Computed values

Pt in place of one Ir atom 4.4 Å below the Ir(111) surface by rev-vdW-DF2 → z(Pt) − z(top atoms of clean surface) -4.40 Å, Δr(Pt) relative to the lattice site 0.00 Å, shortest d(Pt–Ir) 2.74 Å, QTAIM charge of Pt -0.16 e, max. host atom displacement 0.03 Å
Al/Co-terminated (110) face of CoAl with one platinum atom substituted at a top-layer aluminum site by rev-vdW-DF2 → z(Pt) − z(top atoms of clean surface) -0.02 Å, Δr(Pt) relative to the lattice site 0.02 Å, shortest d(Pt–Co) 2.50 Å, shortest d(Pt–Al) 2.74 Å, QTAIM charge of Pt -1.01 e, max. host atom displacement 0.10 Å
Pt in place of one W atom in the top plane of the W(110) surface by rev-vdW-DF2 → z(Pt) − z(top atoms of clean surface) 0.00 Å, Δr(Pt) relative to the lattice site 0.00 Å, shortest d(Pt–W) 2.73 Å, QTAIM charge of Pt -1.10 e, max. host atom displacement 0.06 Å
one Pt atom filling a single Si vacancy 3.3 Å beneath the Ni/Si-terminated (010) facet of NiSi, lattice constants ordered b < a < c by rev-vdW-DF2 → z(Pt) − z(top atoms of clean surface) -3.00 Å, Δr(Pt) relative to the lattice site 0.44 Å, shortest d(Pt–Si) 2.42 Å, shortest d(Pt–Ni) 2.56 Å, QTAIM charge of Pt -0.76 e, max. host atom displacement 0.77 Å